- Ir(111)-(2×2) with 0.25 ML of O in fcc sites, O atom (bonded to N) of intact adsorbed Co(CO)3(NO), coverage 0.98 per nm²: RPBE ΔSCF on r2SCAN+rVV10 geometries (remark: not checked against measurements; partly dissociated, with a bond stretched by over 18%; at best metastable, as a reacted form is lower) O 1s binding energy shift relative to O bonded to N in gas-phase Co(CO)₃(NO) (work function of the adsorbate-free surface added) -3.54 eV
- a-InZnO (In:Zn = 5:1), O atom (neighbours Zn at 1.99 Å (which has 4 O), In at 2.10 Å (5 O), In at 2.20 Å (5 O), In at 2.38 Å (5 O); 3.97 Å from the defect) at an O vacancy (charge +2; the missing O was bonded to 4 In; nearest metals In at 2.2 Å, In at 2.2 Å, In at 2.4 Å, In at 2.4 Å and In at 3.0 Å): HSE06 ΔSCF on r2SCAN geometries (remark: not checked against measurements; a learned potential made the glass; without the cell's charged background, about 0.2 eV higher per unit of positive charge) EB(O 1s) − ⟨EB(O 1s, defect-free film)⟩ 0.70 eV
- amorphous oxide with a metal composition of In:Ga:Zn = 1:3:2, O atom (of a hydroxyl; neighbours Zn at 1.95 Å (which has 5 O), In at 2.10 Å (6 O); H at 0.983 Å; 0.98 Å from the defect) at interstitial H (charge +1; as a hydroxyl; nearest metals Zn at 2.3 Å, In at 2.6 Å, Ga at 2.8 Å, Zn at 2.9 Å and Ga at 2.9 Å): r2SCAN ΔSCF (remark: a learned potential made the glass; includes a lasting rearrangement of the glass; without the cell's charged background, about 0.2 eV higher per unit of positive charge) EB(O 1s) − ⟨EB(O 1s, defect-free film)⟩ 0.59 eV
- monoclinic HfO₂(010) with platinum(111) top and bottom electrodes, O atom (bonded to 3 Hf at 1.98 to 2.17 Å; 3.7 Å from the defect's centre; 4.4 Å into the monoclinic HfO2(010) from the electrode's outer plane) at C on O's site (1.3 Å outside the electrode's outer plane) in a stack: LAK ΔSCF on r2SCAN geometries (remark: atoms' shifts narrowly missed their lab check; one small model of the interface; atoms move off their sites) O 1s core-level shift relative to the same atom in the defect-free structure 0.32 eV
- all-amorphous ZrO₂-on-Al₂O₃ stack, O atom (bonded to 3 Al at 1.75 to 1.87 Å; 3.7 Å from the defect's centre; 1.7 Å into the amorphous Al2O3 from the interface) at an O vacancy (charge 0; 3.0 Å into the amorphous Al2O3 from the interface) in a stack: HSE06 ΔSCF (remark: atoms' shifts narrowly missed their lab check; one small model of the interface; includes this model's interface dipole) oxygen 1s binding energy minus its average over the interior of the amorphous ZrO₂ lacking the defect 1.12 eV
- SiO₂ on (111)-oriented Si, O atom (bonded to 2 Si at 1.64 to 1.66 Å with an angle of 137°; 1.7 Å from the defect's centre; 1.9 Å into the amorphous SiO2 from the interface) at a Si dangling bond (backed by two O and one Si) (charge 0; spin moment 1 μB; 1.4 Å into the amorphous SiO2 from the interface) in a stack: PBEsol ΔSCF on HSE06 geometries (remark: atoms' shifts narrowly missed their lab check; one small model of the interface; the mean of any spin-split line) O 1s core-level shift relative to the same atom in the defect-free structure -0.16 eV
- a-InGaO (In:Ga = 1:5), O atom (of a hydroxyl; neighbours Ga at 1.89 Å (which has 4 O), Ga at 2.03 Å (6 O); H at 0.974 Å; 0.97 Å from the defect) at interstitial H (charge +1; as a hydroxyl; nearest metals Ga at 2.3 Å, Ga at 2.5 Å, Ga at 2.5 Å, Ga at 2.7 Å and Ga at 3.2 Å): r2SCAN ΔSCF (remark: a learned potential made the glass; without the cell's charged background, about 0.2 eV higher per unit of positive charge) EB(O 1s) − ⟨EB(O 1s, defect-free film)⟩ 1.52 eV
- bare monoclinic HfO2(001), O atom (in HO2; bonded to H and O, and to Hf of the surface; donating an H bond to O) of reacted H2O2 (split into HO2 (on Hf) and H (on O)), coverage 0.95 per nm²: HSE06 ΔSCF on r2SCAN+rVV10 geometries (remark: not checked against measurements; the surface is metastable, as it has a lower form; other products may be lower; less sure, as electrons probably drifted into a level that the hole pulls down) O 1s XPS chemical shift vs. O bonded to both H and O in the free H₂O₂ molecule -1.67 eV
- amorphous In-Zn oxide (In:Zn = 1:1), O atom (neighbours Zn at 2.04 Å (which has 3 O), In at 2.10 Å (6 O), In at 2.15 Å (5 O); 2.36 Å from the defect) at an O vacancy with one H 2.2 Å away (charge -1; as H on metal; the missing O was bonded to 2 In and 1 Zn; the metals nearest to the vacant site are Zn at 1.7 Å, In at 1.7 Å, In at 1.9 Å, Zn at 3.1 Å and Zn at 3.5 Å): HSE06 ΔSCF on r2SCAN geometries (remark: not checked against measurements; a learned potential made the glass; it may ionize in a larger cell; metals trap two of the electrons, and in HSE06 such forms are almost never as stable as charge +1; without the cell's charged background, about 0.2 eV higher per unit of positive charge) EB(O 1s) − ⟨EB(O 1s, defect-free film)⟩ -0.57 eV
- amorphous oxide with a metal composition of In:Ga:Zn = 2:1:2, O atom (neighbours Zn at 1.95 Å (which has 4 O), Ga at 2.15 Å (5 O), In at 2.18 Å (6 O), In at 2.24 Å (6 O); 3.5 Å from the defect) at an O vacancy (charge 0; the missing O was bonded to 2 Ga and 1 Zn; nearest metals Ga at 1.3 Å, Zn at 1.9 Å, Ga at 2.7 Å, Zn at 2.8 Å and In at 3.4 Å): r2SCAN ΔSCF (remark: not checked against measurements; a learned potential made the glass; includes a lasting rearrangement of the glass) EB(O 1s) − ⟨EB(O 1s, defect-free film)⟩ -0.03 eV
- Si(100)-(2×1), with one OH and one H on each dimer, and every OH on the same side of the row, O atom (in a molecule with no bond to the surface; bonded to S; accepting an H bond from O; one of 2 alike) of intact adsorbed MeSO3H, coverage 0.85 per nm²: r2SCAN ΔSCF on r2SCAN+rVV10 geometries (remark: not checked against measurements; the surface is metastable, as it has a lower form; at best metastable, as a reacted form is lower) O 1s XPS chemical shift from O bound to S in gas-phase methanesulfonic acid (MSA) -1.25 eV, initial-state part of the O 1s shift (relative to O bonded to S in gaseous MeSO3H) 0.21 eV, final-state (screening) part of the O 1s shift (relative to O bonded to S in gaseous MeSO3H) -1.46 eV
- amorphous HfO2 on amorphous InGaZn4O7, O atom (bonded to 1 H at 1.01 Å, 1 Zn at 1.99 Å and 2 Hf at 2.13 to 2.66 Å; bonded to the added H; 0.4 Å into the amorphous HfO2 from the interface) at a Zn vacancy with added H (charge -1; 1.4 Å into the amorphous InGaZn4O7 from the interface) in a stack: PBEsol ΔSCF on HSE06 geometries (remark: atoms' shifts narrowly missed their lab check; one small model of the interface; includes a wider rearrangement of the stack; the passivant doesn't stay bonded at the defect) O 1s core-level shift relative to the same atom in the defect-free structure 1.22 eV, initial-state O 1s binding energy shift relative to the same atom in the defect-free structure 0.58 eV, core-hole screening contribution to the O 1s shift with respect to the same atom in the absence of the defect 0.64 eV
- TiN(111)/Hf₀.₅Zr₀.₅O₂ (orthorhombic)/TiN(111) + 5.6 O/nm², O atom (bonded to 3 Ti at 1.99 to 2.36 Å and 1 Hf at 2.10 Å; 2.2 Å from the defect's centre; 1.2 Å outside the electrode's outer plane that the polarization points towards) at interstitial F (2.4 Å into the orthorhombic Hf0.5Zr0.5O2 from the electrode's outer plane that the polarization points towards) in a stack: PBEsol ΔSCF on r2SCAN geometries (remark: atoms' shifts narrowly missed their lab check; one small model of the interface; the oxide has a head-to-head domain wall; the shift's zero is unsure by a few tenths of an eV) O 1s core-level shift from the average 3–5.5 Å-from-metal line of undefected orthorhombic Hf₀.₅Zr₀.₅O₂ -0.51 eV, initial-state part of the O 1s shift (relative to the mean line 3 to 5.5 Å from the metal in the orthorhombic Hf0.5Zr0.5O2 without the defect) -0.03 eV, final-state (screening) part of the O 1s shift (relative to the mean line 3 to 5.5 Å from the metal in the orthorhombic Hf0.5Zr0.5O2 without the defect) -0.48 eV
- a-GaZnO (Ga:Zn = 1:2), O atom (neighbours Ga at 1.87 Å (which has 4 O), Zn at 1.89 Å (3 O), Zn at 1.92 Å (3 O); 2.69 Å from the defect) at an O vacancy holding one H (charge +1; as H on metal; the missing O was bonded to 1 Ga and 2 Zn; nearest metals Ga at 1.8 Å, Zn at 1.9 Å, Zn at 2.4 Å, Zn at 3.3 Å and Zn at 3.4 Å): LAK ΔSCF on r2SCAN geometries (remark: not checked against measurements; a learned potential made the glass; without the cell's charged background, about 0.2 eV higher per unit of positive charge) EB(O 1s) − ⟨EB(O 1s, defect-free film)⟩ 0.16 eV
- amorphous In-Ga-Zn oxide (In:Ga:Zn = 2:1:3), O atom (of a hydroxyl; neighbours Zn at 2.12 Å (which has 4 O), In at 2.24 Å (6 O), In at 2.26 Å (5 O); H at 1.006 Å; 1.01 Å from the defect) at interstitial H (charge -1; as a hydroxyl; nearest metals Zn at 2.6 Å, Zn at 2.6 Å, In at 2.6 Å, In at 2.8 Å and In at 2.8 Å): LAK ΔSCF on r2SCAN geometries (remark: a learned potential made the glass; it may ionize in a larger cell; metals trap two of the electrons, and in HSE06 such forms are almost never as stable as charge +1; includes a lasting rearrangement of the glass; without the cell's charged background, about 0.2 eV higher per unit of positive charge) EB(O 1s) − ⟨EB(O 1s, defect-free film)⟩ 0.74 eV
- HfO₂/SiO₂ on strained Si₀.₇₅Ge₀.₂₅(001) with the in-plane lattice constant of Si, O atom (bonded to 2 Si at 1.63 to 1.65 Å with an angle of 137°; 2.5 Å from the defect's centre; at the Si0.75Ge0.25/SiO2 interface at the channel's lower face) at interstitial H (charge -1; 1.3 Å into the amorphous SiO2 from the Si0.75Ge0.25/SiO2 interface at the channel's lower face) in a stack: r2SCAN ΔSCF on HSE06 geometries (remark: atoms' shifts narrowly missed their lab check; one small model of the interface; the alloy is an ordered stand-in) O 1s core-level shift (CLS) referenced to the mean binding energy within the a-SiO₂ on the channel's upper side in the absence of the defect -1.61 eV
- β-Ga₂O₃, complex formed by a Ge atom occupying a Ga lattice site and a Mg atom occupying a Ga lattice site, charge 0, on the Ga site with 4 O at 1.84 to 1.87 Å and the Ga site with 6 O at 1.94 to 2.07 Å, atom: O with 1 Ge at 1.74 Å, 1 Ga at 1.98 Å and 1 Mg at 2.08 Å, 1.7 Å from the defect: HSE06 ΔSCF on r2SCAN geometries (remark: such values missed their lab check) oxygen 1s core-electron binding energy minus its value at the same site in the defect-free lattice 0.36 eV, O 1s core-level shift with respect to the site-averaged pristine bulk value 0.13 eV
- monoclinic HfO₂(001)/amorphous SiO₂ stack, O atom (bonded to 1 Si at 1.61 Å and 2 Hf at 2.20 to 2.21 Å; 2.4 Å from the defect's centre; 0.1 Å into the amorphous SiO2 from the interface) at an O vacancy (charge 0; 0.7 Å into the monoclinic HfO2 from the interface) in a stack: PBEsol ΔSCF on HSE06 geometries (remark: atoms' shifts narrowly missed their lab check; one small model of the interface; includes this model's interface dipole) EB(O 1s) − mean EB(O 1s, interior of defect-free monoclinic HfO₂) 0.90 eV, initial-state binding-energy shift ΔE_init of O 1s w.r.t. the interior average of pristine monoclinic-phase HfO₂ 0.28 eV, core-hole screening contribution to the O 1s binding energy shift, referenced to the average over interior sites of defect-free m-HfO₂ 0.62 eV
- hydroxylated anatase TiO₂ (001) facet with 4.7 singly coordinated OH groups per nm², O atom (in Cl2HOTi; bonded to H and Ti, and to Ti of the surface) of the adsorbed product of the step O-TiCl3* + H2O → O-TiCl2(OH)* + HCl (earlier: TiCl4 binds at O-H and loses Cl as HCl), coverage 0.78 per nm²: PBEsol ΔSCF on r2SCAN+rVV10 geometries (remark: its lab check passed, but had no case like this; the real surface's full reconstruction is left out; the product may have lower forms) ΔBE(O 1s) vs. the substrate peak 1.62 eV
- α-cristobalite SiO₂(101) with 4.9 Q³ silanols/nm², O atom (in C3H9O5Si; bonded to 2 O) of the adsorbed product of the step O-SiMe(OMe)2* + O3 → O-Si(OMe)2(OOOMe)* (earlier: SiMe(OMe)3 binds at O-H and loses OMe as MeOH), coverage 0.61 per nm²: r2SCAN ΔSCF on r2SCAN+rVV10 geometries (remark: not checked against measurements; the product may have lower forms; less sure, as electrons probably drifted into a level that the hole pulls down) O 1s core-level shift relative to O bonded to 2 O in gas-phase O₃ -6.57 eV, O 1s final-state (relaxation) shift relative to O bonded to 2 O in gas-phase O₃ -2.23 eV
- GaN(0001) with an overlayer of Al₂O₃, O atom (bonded to 3 Al at 1.79 to 1.99 Å; 2.6 Å from the defect's centre; 1.6 Å into the amorphous Al2O3 from the interface at the N face (000-1) of GaN) at interstitial H (charge -1; 3.2 Å into the amorphous Al2O3 from the interface at the N face (000-1) of GaN) in a stack: HSE06 ΔSCF (remark: atoms' shifts narrowly missed their lab check; one small model of the interface; the glass has partly ordered; includes a wider rearrangement of the stack) oxygen 1s binding energy minus its average over the interior of the amorphous Al₂O₃ lacking the defect -0.90 eV
- all-amorphous HfO₂-on-In₃GaZn₂O₈ stack, O atom (bonded to 3 Hf at 2.00 to 2.10 Å; 2.3 Å from the defect's centre; 3.2 Å into the amorphous HfO2 from the interface) at an O vacancy (charge +2; 5.5 Å into the amorphous HfO2 from the interface) in a stack: HSE06 ΔSCF (remark: atoms' shifts narrowly missed their lab check; one small model of the interface; includes a wider rearrangement of the stack; atoms move off their sites; not converged with the cell's size) O 1s core-level shift relative to the same atom in the defect-free structure 0.45 eV
- non-crystalline InGaZnO₄ formed by cooling at 3 kelvin per picosecond, O atom (neighbours Ga at 1.90 Å (which has 4 O), Zn at 1.96 Å (4 O), Ga at 1.97 Å (4 O), Zn at 2.12 Å (5 O); 3.67 Å from the defect) at interstitial H (charge -1; as H on metal; nearest metals Zn at 1.6 Å, Ga at 1.7 Å, Zn at 3.0 Å, Ga at 3.2 Å and In at 3.3 Å): LAK ΔSCF on r2SCAN geometries (remark: not checked against measurements; a learned potential made the glass; usually not the lowest form at this charge; without the cell's charged background, about 0.2 eV higher per unit of positive charge) EB(O 1s) − ⟨EB(O 1s, defect-free film)⟩ 0.16 eV
- amorphous In-Ga oxide (In:Ga = 1:2), O atom (of a hydroxyl; neighbours Ga at 2.03 Å (which has 5 O), Ga at 2.03 Å (5 O), In at 2.15 Å (6 O); H at 0.971 Å; 0.97 Å from the defect) at an O vacancy holding two H (charge +2; as one H on metal and a hydroxyl; the missing O was bonded to 2 In and 1 Ga; nearest metals Ga at 1.9 Å, In at 2.7 Å, Ga at 3.0 Å, Ga at 3.2 Å and In at 3.4 Å): r2SCAN ΔSCF (remark: a learned potential made the glass; without the cell's charged background, about 0.2 eV higher per unit of positive charge) EB(O 1s) − ⟨EB(O 1s, defect-free film)⟩ 1.59 eV
- Al2O3 on 4H-SiC(0001), O atom (bonded to 3 Al at 1.79 to 1.80 Å; 2.0 Å from the defect's centre; 3.0 Å into the amorphous Al2O3 from the interface at the Si face (0001) of 4H-SiC) at interstitial H (charge -1; 2.9 Å into the amorphous Al2O3 from the interface at the Si face (0001) of 4H-SiC) in a stack: r2SCAN ΔSCF on HSE06 geometries (remark: atoms' shifts narrowly missed their lab check; one small model of the interface; includes a wider rearrangement of the stack) O 1s core-level shift relative to the same atom in the defect-free structure -1.66 eV
- a-GaZnO (Ga:Zn = 1:1), O atom (neighbours Ga at 1.81 Å (which has 4 O), Zn at 1.92 Å (4 O), Zn at 2.01 Å (4 O); 3.58 Å from the defect) at an O vacancy holding one H (charge -1; as H on metal; the missing O was bonded to 2 Ga and 2 Zn; nearest metals Ga at 1.7 Å, Zn at 2.1 Å, Ga at 2.3 Å, Zn at 2.4 Å and Zn at 2.8 Å): r2SCAN ΔSCF (remark: not checked against measurements; a learned potential made the glass; it may ionize in a larger cell; metals trap two of the electrons; without the cell's charged background, about 0.2 eV higher per unit of positive charge) EB(O 1s) − ⟨EB(O 1s, defect-free film)⟩ -0.62 eV
- amorphous Al2O3 on amorphous InGaZnO4, O atom (bonded to 1 Zn at 1.99 Å and 3 In at 2.15 to 2.22 Å; 3.2 Å from the defect's centre; 3.0 Å into the amorphous InGaZnO4 from the interface) at an O vacancy with added N (charge +1; 0.1 Å into the amorphous InGaZnO4 from the interface) in a stack: HSE06 ΔSCF (remark: atoms' shifts narrowly missed their lab check; one small model of the interface; includes a wider rearrangement of the stack) oxygen 1s binding energy minus its average over the interior of the amorphous InGaZnO₄ lacking the defect -0.08 eV
- SiO₂ on the (001) surface of Si₀.₇₅Ge₀.₂₅ constrained in plane to the silicon lattice, O atom (bonded to 2 Si at 1.59 to 1.70 Å with an angle of 161°; 2.4 Å from the defect's centre; 0.4 Å into the Si0.75Ge0.25 from the interface) at a Ge vacancy (charge 0; 2.1 Å into the Si0.75Ge0.25 from the interface) in a stack: HSE06 ΔSCF (remark: atoms' shifts narrowly missed their lab check; one small model of the interface; the alloy is an ordered stand-in) O 1s core-level shift relative to the same atom in the defect-free structure -0.81 eV
- Al2O3 on cation-terminated In0.5Ga0.5As(001), O atom (bonded to 2 Al at 1.71 to 2.11 Å and 1 Ga at 1.85 Å; 1.5 Å from the defect's centre; 0.9 Å into the amorphous Al2O3 from the interface) at an O vacancy (charge +2; at the interface) in a stack: r2SCAN ΔSCF on HSE06 geometries (remark: atoms' shifts narrowly missed their lab check; one small model of the interface; the alloy is an ordered stand-in) oxygen 1s binding energy minus its average over the interior of the amorphous Al₂O₃ lacking the defect -0.53 eV
- a-GaZnO (Ga:Zn = 1:5), O atom (neighbours Zn at 1.93 Å (which has 4 O), Zn at 1.93 Å (4 O), Zn at 1.93 Å (4 O); 3.76 Å from the defect) at an O vacancy holding one H (charge +1; as H on metal; the missing O was bonded to 1 Ga and 2 Zn; nearest metals Ga at 1.7 Å, Zn at 1.9 Å, Zn at 2.1 Å, Ga at 3.2 Å and Zn at 3.2 Å): LAK ΔSCF on r2SCAN geometries (remark: not checked against measurements; a learned potential made the glass; without the cell's charged background, about 0.2 eV higher per unit of positive charge) EB(O 1s) − ⟨EB(O 1s, defect-free film)⟩ -0.59 eV
- all-amorphous Al₂O₃-on-InGaZn₄O₇ stack, O atom (bonded to 1 S at 1.59 Å and 2 Al at 1.83 to 2.13 Å; bonded to the added S; 1.7 Å into the amorphous Al2O3 from the interface) at an O vacancy with added S (charge +6; 0.9 Å into the amorphous Al2O3 from the interface) in a stack: r2SCAN ΔSCF on HSE06 geometries (remark: atoms' shifts narrowly missed their lab check; one small model of the interface; includes a wider rearrangement of the stack; an unsure alignment; atoms move off their sites; the passivant doesn't stay bonded at the defect) oxygen 1s binding energy minus its average over the interior of the amorphous Al₂O₃ lacking the defect 3.01 eV
- monoclinic ZrO₂, complex formed by a Ta atom occupying a Zr lattice site and an Y atom occupying a Zr lattice site, charge 0, atom: O with 1 Ta at 1.91 Å, 1 Zr at 2.19 Å and 1 Y at 2.23 Å, 1.9 Å from the defect: PBEsol ΔSCF on r2SCAN geometries (remark: such values missed their lab check) oxygen 1s core-electron binding energy minus its value at the same site in the defect-free lattice 0.11 eV, O 1s core-level shift with respect to the site-averaged pristine bulk value -0.11 eV